Simulation summary

- HfTi6Sn4 intermetallic (R-3m, No. 166), (10-11) facet, 9.5 Å film: PET-OMat-S (machine-learned potential) surface formation energy 1.49 J/m²
- Sn6SiO8 (F-43m, No. 216): HSE12 calculated largest eigenvalue gap in the neighborhood of the Fermi level 2.482 eV, calculated energy gap between occupied and unoccupied states 2.482 eV